Simulation summary

With r2SCAN, harmonic, we obtain for PuNi3-type YIr<sub>3</sub> a min. optical phonon freq. at Γ (DFT-r2SCAN, neg. if imag.) of 28 cm-1, a max. phonon frequency at q = 0 (r2SCAN, without NAC) of 236 cm-1, a lowest r2SCAN vibrational frequency among modes that double the unit cell (negative for an imaginary mode) of -29 cm-1, a phonon ω<sub>min</sub> (r2SCAN, negative if imaginary, else 0) of -29 cm-1 and a highest phonon frequency calculated with r2SCAN of 241 cm-1.